DFT results

| Crystal | Space group | Functional | Result |
|---|---|---|---|
| TiTa$_{2}$WN$_{4}$ | P3m1 | HSE06 | elastic stiffness c33 838.1 GPa; elastic stiffness c44 236.6 GPa; Poisson's ratio (Voigt–Reuss–Hill average) 0.205 |
| HfPtPd$_{2}$ | P4/mmm | PBEsol | elastic stiffness c33 324.1 GPa; elastic stiffness c44 121.4 GPa; Poisson's ratio (Voigt–Reuss–Hill average) 0.298 |
| YZrCu$_{2}$Ga$_{2}$ | P-6m2 | PBEsol | elastic stiffness c33 125.8 GPa; elastic stiffness c44 59.33 GPa; Poisson's ratio (Voigt–Reuss–Hill average) 0.263; v$_{L}$ (polycrystal) 5.091 km s⁻¹; S-wave velocity of the polycrystalline material 2.887 km s⁻¹; θ$_{D}$ from elastic constants 368.6 K |
| Sc$_{5}$IrIn$_{4}$ | P4/mmm | r2SCAN | elastic stiffness c33 122.5 GPa; elastic stiffness c44 63.83 GPa; maximum site-projected spin moment 0.476 μ_B; Poisson's ratio (Voigt–Reuss–Hill average) 0.265; v$_{L}$ (polycrystal) 4.577 km s⁻¹; S-wave velocity of the polycrystalline material 2.590 km s⁻¹ |
| Fe$_{2}$CoPt | I-4m2 | r2SCAN | elastic stiffness c33 241.2 GPa; elastic stiffness c44 67.28 GPa; maximum site-projected spin moment 3.120 μ_B |
| Hf2NbCN2 | I4mm | PBEsol | elastic stiffness c33 608.0 GPa; elastic stiffness c44 137.7 GPa; Poisson's ratio (Voigt–Reuss–Hill average) 0.241; v$_{L}$ (polycrystal) 6.606 km s⁻¹; S-wave velocity of the polycrystalline material 3.857 km s⁻¹; θ$_{D}$ from elastic constants 566.5 K |
| Hf3Zr2C2N3 | I4mm | PBEsol | elastic stiffness c33 575.8 GPa; elastic stiffness c44 166.3 GPa; Poisson's ratio (Voigt–Reuss–Hill average) 0.210; v$_{L}$ (polycrystal) 6.893 km s⁻¹; S-wave velocity of the polycrystalline material 4.178 km s⁻¹; θ$_{D}$ from elastic constants 602.0 K |
| Sc$_{5}$N$_{4}$ | R-3m | PBEsol | elastic stiffness c33 278.8 GPa; elastic stiffness c44 63.14 GPa; Poisson's ratio (Voigt–Reuss–Hill average) 0.239 |
| YCo$_{2}$Ga$_{2}$ | P4/nmm | PBEsol | elastic stiffness c33 174.6 GPa; elastic stiffness c44 39.49 GPa; Poisson's ratio (Voigt–Reuss–Hill average) 0.366; v$_{L}$ (polycrystal) 4.961 km s⁻¹; S-wave velocity of the polycrystalline material 2.282 km s⁻¹; θ$_{D}$ from elastic constants 307.0 K |
| LaYBi | P4/nmm | PBEsol | elastic stiffness c33 120.4 GPa; elastic stiffness c44 22.13 GPa; Poisson's ratio (Voigt–Reuss–Hill average) 0.277; v$_{L}$ (polycrystal) 3.526 km s⁻¹; S-wave velocity of the polycrystalline material 1.958 km s⁻¹; θ$_{D}$ from elastic constants 205.8 K |
| ZnWN2 | P63/mmc | PBEsol | elastic stiffness c33 486.4 GPa; elastic stiffness c44 58.35 GPa; Poisson's ratio (Voigt–Reuss–Hill average) 0.319; v$_{L}$ (polycrystal) 6.125 km s⁻¹; S-wave velocity of the polycrystalline material 3.158 km s⁻¹; θ$_{D}$ from elastic constants 493.0 K |
| Y$_{3}$RhAl$_{3}$Sn$_{2}$ | P-62m | PBEsol | elastic stiffness c33 168.4 GPa; elastic stiffness c44 85.08 GPa; Poisson's ratio (Voigt–Reuss–Hill average) 0.221; v$_{L}$ (polycrystal) 5.317 km s⁻¹; S-wave velocity of the polycrystalline material 3.180 km s⁻¹; θ$_{D}$ from elastic constants 378.6 K |
| HfFeGe | P4/nmm | PBEsol | elastic stiffness c33 267.4 GPa; elastic stiffness c44 57.23 GPa; Poisson's ratio (Voigt–Reuss–Hill average) 0.295; v$_{L}$ (polycrystal) 4.752 km s⁻¹; S-wave velocity of the polycrystalline material 2.564 km s⁻¹; θ$_{D}$ from elastic constants 343.5 K |
| Nb$_{2}$CuAl$_{3}$ | P6$_{3}$/mmc | HISS | elastic stiffness c33 367.8 GPa; elastic stiffness c44 127.2 GPa; Poisson's ratio (Voigt–Reuss–Hill average) 0.192 |
| LaYMg4Cd2 | P4/mmm | PBEsol | elastic stiffness c33 71.35 GPa; elastic stiffness c44 35.95 GPa; ω$_{max}$(Γ) of the simulation cell 237.9 cm^-1; E$_{mix}$ (ref. LaYCd$_{6}$ and LaYMg$_{6}$, both P4/mmm) 13.81 meV per atom; Poisson's ratio (Voigt–Reuss–Hill average) 0.251; v$_{L}$ (polycrystal) 4.147 km s⁻¹ |
| CsRb$_{2}$Ag$_{3}$Bi$_{2}$ | R-3m | PBEsol | elastic stiffness c33 31.81 GPa; elastic stiffness c44 11.28 GPa; Poisson's ratio (Voigt–Reuss–Hill average) 0.282; v$_{L}$ (polycrystal) 2.202 km s⁻¹; S-wave velocity of the polycrystalline material 1.214 km s⁻¹; θ$_{D}$ from elastic constants 123.8 K |